Calculated properties

Ni (Fm-3m), free-standing 1.21 nm thick (100) film, 7 atomic layers, 300 K, current along [001] by r2SCAN on rescaled PBEsol geometries (remark: not checked against measurements) → conductance per unit width in the ballistic limit (Fermi energy shifted by -0.2 eV) 21.9 G₀/nm, conductance per unit width in the ballistic limit (Fermi energy shifted by -0.1 eV) 23.2 G₀/nm, conductance per unit width in the ballistic limit (Fermi energy shifted by +0.1 eV) 25.6 G₀/nm, conductance per unit width in the ballistic limit (Fermi energy shifted by +0.2 eV) 23.2 G₀/nm
TaN (tantalum nitride) (Fm-3m, No. 225), freestanding 3.08-nm-thick (100)-oriented thin film, 14-layer slab at 300 K, current in the [011] direction by PBEsol + non-self-consistent spin-orbit coupling on rescaled r2SCAN geometries (remark: not checked against measurements; partly reconstructed from the ideal cut) → conductance per unit width in the ballistic limit (Fermi energy shifted by -0.2 eV) 53.9 G₀/nm, conductance per unit width in the ballistic limit (Fermi energy shifted by -0.1 eV) 55.3 G₀/nm, conductance per unit width in the ballistic limit (Fermi energy shifted by +0.1 eV) 54.1 G₀/nm, conductance per unit width in the ballistic limit (Fermi energy shifted by +0.2 eV) 53.3 G₀/nm
Pt-Al compound Pt2Al3 (P-3m1, No. 164), freestanding 1.9-nm-thick (10-10)-oriented thin film, conduction along [1-210] at 300 K, 16 layers of atoms, each face ending in aluminum by DFT (r2SCAN) (remark: not checked against measurements) → ballistic conductance per unit width 9.73 G₀/nm, Sharvin conductance per unit cross section GSh/A 0.398 ×10¹⁵ S/m², conductance per unit cross section relative to bulk in the ballistic limit 0.822, conductivity relative to bulk at the same constant relaxation time 0.750